{"formula": "W", "sg": "Im-3m", "case": "step along [1-11] on the (110) surface, unreconstructed, one layer high, from the vicinal (4 3 -1) surface with terraces 9.0 Å wide", "xc": "GGA-PBEsol", "remark": "the same calculation in r2SCAN+rVV10 missed its lab check", "step formation energy E_step per unit cell along the step [meV]": 548, "step energy per unit length [meV/Å]": 200.5}
{"formula": "monoclinic gallium oxide", "case": "Cl-for-O substitution adjacent to a C-for-O substitution, charge +1, on the O site with 3 Ga at 1.84 to 1.94 Å, atom: Ga with 4 O at 1.93 to 2.32 Å, 1 C at 1.95 Å and 1 Cl at 2.42 Å, 1.9 Å from the defect", "xc": "HSE06 ΔSCF on r²SCAN geometries", "remark": "such values missed their lab check, which had only other elements", "Ga 2p core-level shift relative to the same site in the perfect crystal [eV]": 0.14, "Ga 2p XPS chemical shift vs. the mean of all gallium sites in the defect-free crystal [eV]": 0.09}